{"compound": "Ti3Pd2Zn3", "space_group": "Immm", "method": "r²SCAN", "total magnetic moment per atom [μB per atom]": 0.00}
{"compound": "C20H28N4NiO14", "space_group": "P-1", "method": "r²SCAN+rVV10", "total magnetic moment per atom [μB per atom]": 0.03}
{"compound": "CrAmOS2", "space_group": "C2/m", "method": "r²SCAN", "total magnetic moment per atom [μB per atom]": 1.80}
{"compound": "Zr-Zn-In compound Zr5ZnIn3", "space_group": "P63/mcm", "method": "r²SCAN", "total magnetic moment per atom [μB per atom]": 0.00}
{"compound": "ScMnAsO", "space_group": "P4/nmm", "method": "r²SCAN", "total magnetic moment per atom [μB per atom]": 0.00}
{"compound": "Mn-Cu compound MnCu4", "space_group": "I4/m", "method": "r²SCAN", "total magnetic moment per atom [μB per atom]": 0.81}
{"compound": "K3YPu2O9", "space_group": "P-3m1", "method": "r²SCAN", "total magnetic moment per atom [μB per atom]": 0.13}
{"compound": "Hg2MnCl6 (mercury manganese chloride)", "space_group": "C2/m", "method": "r²SCAN+U+rVV10", "total magnetic moment per atom [μB per atom]": 0.00}
{"compound": "Ba-Ca-Zn compound BaCa4Zn", "space_group": "P4/mmm", "method": "r²SCAN", "total magnetic moment per atom [μB per atom]": 0.01}
{"compound": "NaYbCu2F8 (sodium ytterbium copper fluoride)", "space_group": "I422", "method": "r²SCAN", "total magnetic moment per atom [μB per atom]": 0.08}
{"compound": "CsYCrCl6 (cesium yttrium chromium chloride)", "space_group": "C2", "method": "r²SCAN+U+rVV10", "total magnetic moment per atom [μB per atom]": 0.44}
{"compound": "AgMnS2 (silver manganese sulfide)", "space_group": "P-1", "method": "r²SCAN", "total magnetic moment per atom [μB per atom]": 0.00}